| formula | symmetry | system | method | remark | result |
|---|---|---|---|---|---|
| polar orthorhombic (Pca21) ZrO2 with Mg on 3.12% of the cation sites and compensating vacancies on 1.56% of the O sites | - | (111) film at -1% biaxial strain, one quasi-random Zr31MgO63 cell, uniform polarization reversal through the tetragonal structure | r²SCAN | not checked against measurements | polarization switching barrier 30.8 meV per formula unit; energy offset of the reversed-polarization state from the starting state, without dopant migration 9.1 meV per formula unit; half the switched polarization along c 49.2 μC/cm2 |
| 3C-SiC (space group F-43m) with 1.56% of the C atoms replaced by Te (7.6×10²⁰ cm⁻³) | - | periodic charge-neutral doping, pristine r2SCAN lattice constants, SOC not included | LAK on r²SCAN geometries | the same calculation in HSE06 missed its lab check | calculated dopant-induced band-gap change ΔEg between host-derived band edges -0.218 eV |
| B_Si at the (101) twin boundary of MnP-type NiSi | - | Γ = 1/1.01 atoms/nm² | r²SCAN | not checked against measurements; the fracture surfaces are metastable | Rice-Wang embrittlement energy per solute atom, signed negative for embrittlers and positive for cohesion enhancers, solute at its lowest-energy site on either fracture surface -0.60 eV; change in ideal work of separation per area, solute in its most stable free-surface site on either side -0.10 J/m²; free surface segregation energy E_seg (bulk NiSi substitutional reference, solute in its lowest-energy site on either fracture surface, exothermic negative) -0.76 eV |
| EI fragmentation GeF4(OH2) + e⁻ → [H2O]⁺ + GeF4 + 2e⁻ (gas phase) | - | - | PBE0-D3(BJ)//ωB97X-D3(BJ) | not checked against measurements | minimum energy thermochemically required for the reaction at 0 K 12.68 eV |
| bare (110)-oriented molybdenum surface | - | ordered monolayer of the phosphonic acid C18H39O3P (R-PO(OH)2 → RPO3H* + ½ H2, R = octadecyl), areal density 4.77 nm⁻², 1-molecule supercell | rev-vdW-DF2 | this kind of calculation missed its lab check; such changes were mostly too negative | WF shift vs. uncoated substrate -2.75 eV |
| clean TiN(100) | - | reaction NMe3 → C3H8N* + H* (by C-H scission, on the surface's metal atoms; NMe3 = trimethylamine), 1.16 nm² supercell, gas pressure 10 Pa | transition-state theory on optB88-vdW//r²SCAN+rVV10 | r2SCAN+rVV10 missed its lab check on sticking probabilities | Ea(from adsorbed state, 250 °C) in the Arrhenius rate law 1.73 eV; log10 of the first-order rate constant for reaction of the adsorbed species, in s⁻¹, at 250 °C -4.2; log10(k_−1/s⁻¹) for the reverse step at 250 °C 2.8; log10 of the reactive sticking coefficient at 250 °C -11.7 |
| gas-phase reaction WCl5(NiPr2) → WCl5 + NiPr2 | - | - | CCSD(T)//PBE0-D3(BJ) | not checked against measurements; spin-orbit coupling is treated only roughly | bond dissociation enthalpy at 298 K 196.3 kJ/mol |
| a-HfO2 (6.7 OH/nm²) | - | reaction O-H* + Hf(NEtMe)4 → O-Hf(NEtMe)3* + HNEtMe (Hf(NEtMe)4 = tetrakis(ethylmethylamido)hafnium) at a full inhibitor layer of butanethiol (bound by BuSH + OH* → C4H9S* + H2O; 3.3 per nm²), less one molecule per cell,, 1.19 nm² supercell, gas pressure 10 Pa | transition-state theory on r²SCAN+rVV10 | not checked against measurements; one patch of a glass that a learned potential made; with estimated vibrations | common logarithm of the net per-site reaction rate in s⁻¹ at 150 °C, competition from other reactions ignored 4.1; common logarithm of the net per-site reaction rate in s⁻¹ at 250 °C, competition from other reactions ignored 3.6; common logarithm of the net per-site reaction rate in s⁻¹ at 350 °C, competition from other reactions ignored 2.2 |
| a-Ta2O5 (4.7 OH/nm²) | - | reaction [C5H7O2]* + Ru(tmm)(CO)3 → [C5H7O2]Ru(tmm)(CO)2* + CO (Ru(tmm)(CO)3 = tricarbonyl(trimethylenemethane)ruthenium) at a full inhibitor layer of acetylacetone (enol) (bound by Hacac + OH* → C5H7O2* + H2O; 3.1 per nm²), 1.27 nm² supercell, gas pressure 10 Pa | transition-state theory on r²SCAN+rVV10 | not checked against measurements; an unconfirmed saddle; one patch of a glass that a learned potential made; the slab has a lower form; with estimated vibrations | log10(A / s⁻¹) for the reaction from the adsorbed state at 250 °C 12.9; log10 of the first-order rate constant for reaction of the adsorbed species, in s⁻¹, at 250 °C -8.2 |
| clean In0.5Ga0.5As(110) surface | - | etch step HF(g) → F (on 1 In) + H (on 1 As) (HF splitting its H-F bond, starting over In and As), 1.46 nm² supercell | HSE06-D3(BJ)//r²SCAN+rVV10 | not checked against measurements; the alloy is an ordered stand-in | energy of adsorption before reaction (negative = favourable) -0.55 eV; reaction energy from separated reactants to product -0.40 eV; energy of the same dissociation (from the separated reactants to its lowest product found, which may be bonded otherwise than in the equation) -0.55 eV |
| α-quartz silica | - | (B_Si + B_Si) complex, charge -1, C1 symmetry, local vibrational mode: the 3rd highest of 3, shared by the defect's B and B, in a phonon gap | r²SCAN | may lie within the host's longitudinal optical band | mode kinetic energy fraction on the defect B with the shorter nearest-neighbor B–O distance 0.33; proportion of the vibrational mode's kinetic energy carried by the defect B with the larger separation from its closest O 0.19; kinetic energy fraction of the mode localized on a Si atom near the defect 0.09; fraction of the mode's kinetic energy on one O atom 1.46 Å from the defect B atom 0.04; fraction of the mode's kinetic energy on one O atom 1.43 Å from the defect B atom 0.03; angle of the mode eigenvector to the c axis at the defect boron atom lying closer to its nearest oxygen neighbour 55 ° |
| amorphous ternary oxide containing indium and zinc in a mole ratio of 1 to 1 | - | In atom (bonded to 5 O at 1.99 to 2.23 Å), quenched, defect-free, sample ID 1 | r²SCAN | such values missed their lab check, which had only other elements; a learned potential made the glass | ¹¹⁵In nuclear quadrupole coupling constant (C_Q) -258 MHz; electric field gradient asymmetry parameter 0.11 |
| BaRhGe3 | I4mm, tetragonal | r2SCAN-relaxed structure | r²SCAN + spin-orbit coupling + Boltzmann transport with a constant relaxation time | the same calculation in r2SCAN missed its lab check on Hall coefficients for a constant mean free path; a component's sign depends on the scattering that is assumed | ordinary RH at 295 K (H ∥ a, low-field limit, negative if electron-like) 2.52 ×10⁻¹⁰ m³/C; ordinary part of the weak-field Hall coefficient at 295 K for H//c (RH < 0 if electron-like) 3.17 ×10⁻¹⁰ m³/C; orientation-averaged normal Hall coefficient at 295 K (low field, negative for n-type conduction) 2.73 ×10⁻¹⁰ m³/C |
| substitutional N atom occupying the O site at the (11-20) wall between 180° domains in R3c LiNbO3 | - | Y domain wall, defect in charge state -1 at fractional (0.25, 0.625, 0.875) of the non-polar rhombohedral parent cell, 82 Å² of wall area per defect | PBEsol on r²SCAN+rVV10 geometries | not checked against measurements | clean-wall barrier for an equal wall area 0.172 eV |
| SiH3(ads) → SiH2(ads) + H(ads) on Si-terminated NbSi2(10-12) | - | - | r²SCAN+rVV10//rev-vdW-DF2 | the same calculation in rev-vdW-DF2 missed its lab check | activation energy from the adsorbed reactant 0.20 eV |
| Al vacancy at the 180° domain wall on (11-20) in wurtzite AlN | - | armchair polarity inversion boundary, -3 charge state, one defect for every 107 Å² of boundary | PBEsol on r²SCAN+rVV10 geometries | not checked against measurements; uncorrected for its images' field, which can attract the wall | defect–domain-wall binding energy (positive = attractive) 0.426 eV; abs(E_domain 1 − E_domain 2) of the defect 0.000 eV |
| amorphous In-Ga-Zn oxide (In:Ga:Zn = 2:2:1) | - | O atom (bonded to 2 Ga and 1 Zn; 2.77 Å from the defect) at interstitial H (charge -1; as H on metal; nearest metals Ga at 1.6 Å, In at 1.9 Å, Ga at 2.7 Å, Zn at 3.1 Å and Ga at 3.2 Å) | r²SCAN | such values missed their lab check; a learned potential made the glass; usually not the lowest form at this charge | ¹⁷O quadrupole coupling constant (C_Q) 5.42 MHz; electric field gradient asymmetry parameter 0.33 |
| atomic I adsorbed on Si-terminated CoSi2(111) precovered with 7.2 I per nm² | - | 1.12 nm² cell | RPBE//rev-vdW-DF2 | the same calculation in rev-vdW-DF2 missed its lab check on clean surfaces | adsorption energy, with more negative values meaning stronger binding -1.06 eV; E_ads − E_ads(clean surface), positive if weaker 0.91 eV |
| the gas-phase reaction W(C6H6)2 → W(C6H6) + C6H6 | - | - | PBE0-D3(BJ) | - | W-C bond length to the leaving ligand in the reactant 2.266 Å; total bond order to the leaving ligand (Wiberg-Mayer analysis) 2.13; QTAIM charge of the leaving ligand in the reactant -0.55 e; electronic dissociation energy with fragments kept at their geometries in the reactant 428 kJ/mol |
| TS for inward diffusion of H at Si-terminated TaSi2(10-12) | - | 1.0 H atoms per nm², between the lowest-energy site up to 2.15 Å below the surface and the lowest-energy site 2.15–4.3 Å below it | rev-vdW-DF2 | - | H height above the topmost atoms of the clean surface -2.77 Å; distance between H and the closest Si atom 1.61 Å; distance between H and the closest Ta atom 1.79 Å; Bader charge of the hydrogen atom -0.57 e |
| Li2CuAs | P63/mmc, hexagonal | r2SCAN-relaxed structure | LAK | - | areal ballistic conductance for transport normal to the (0001) plane 0.0476 ×10¹⁵ S/m²; areal ballistic conductance for transport normal to the (10-10) plane 0.121 ×10¹⁵ S/m²; areal ballistic conductance for transport normal to the (11-20) plane 0.121 ×10¹⁵ S/m²; areal ballistic conductance for transport normal to the (10-11) plane 0.114 ×10¹⁵ S/m² |
| zinc blende Ge0.5Si0.5 | - | Mg_Si, ordered structure, -2 charge state, defect concentration 1×10²⁰ cm⁻³, electron-phonon scattering neglected | PBEsol (partly with r²SCAN force constants) + T-matrix and Boltzmann transport | the same calculation in r2SCAN missed its lab check on dopants that give free carriers; the change in the bonds probably reaches beyond the atoms calculated; the real, disordered material conducts heat much less well | average phonon-defect scattering rate at 0.5 THz due to the mass difference only 3.2e-05 ns⁻¹; average phonon-defect scattering rate at 1 THz due to the mass difference only 0.00056 ns⁻¹; average phonon-defect scattering rate at 1.5 THz due to the mass difference only 0.0033 ns⁻¹; average phonon-defect scattering rate at 2 THz due to the mass difference only 0.017 ns⁻¹; average phonon-defect scattering rate at 3 THz due to the mass difference only 0.19 ns⁻¹; average phonon-defect scattering rate at 4 THz due to the mass difference only 0.15 ns⁻¹ |
| the aqueous reaction H2SO4 + Si(OH)4 → H2O + Si(OH)3(OS(O)2(OH)) | - | undissociated molecules at 1 mol/L in pure water, no explicit solvent | DLPNO-CCSD(T)/CBS//B3LYP-D4 plus ωB97M-V/SMD solvation | checked against only a few measurements | change in Gibbs energy on reaction at 25 °C 13.0 kJ/mol |
| aqueous-phase scission of the tantalum–oxygen bond in TaO(OH)2-OTaO(OH)2 (a molecular model for Ta2O5) by NH3 | - | with 3 extra explicit water molecules and 1 M etchant, route where the new group first attaches to the metal | ωB97M-V/SMD//B3LYP-D4 | this method missed its lab check; the metal has fewer neighbors than in many solids, so may react far more easily than its film; the metal may hold too few waters; ωB97M-V's barriers on metals are below measured ones; forms with a further bridge, which can be much lower, were left out | Gibbs energy of activation at 25 °C taken as the largest increase from the reactants or any preceding minimum 67.4 kJ/mol; log10 of the per-bond transition state theory rate in s⁻¹ at 25 °C in 1 M etchant 1.0 |